Computed values

With r²SCAN, we obtain for Cu2Al2Se3S (#5) an electric field gradient Vzz at Cu of -1.40 ×10²¹ V/m², a Cu-site field-gradient asymmetry parameter of 0.80, a Cu quadrupolar coupling magnitude of 7.44 MHz, a maximum copper nuclear quadrupole resonance (NQR) frequency of 4.10 MHz, an electric field gradient Vzz at Al of -0.29 ×10²¹ V/m² and an Al-site field-gradient asymmetry parameter of 0.23.